r2SCAN+rVV10 gives the etch step (*O)SiF3 + F2(g) → *OF + SiF4(g) (F2 breaking the last Si-O back bond; once the site has reacted with 1 HF) on α-quartz SiO2(0001) slab at a geminal hydroxyl coverage of 9.7 OH/nm² (1.44 nm² cell) a length of the new O-F bond in the product of 1.46 Å.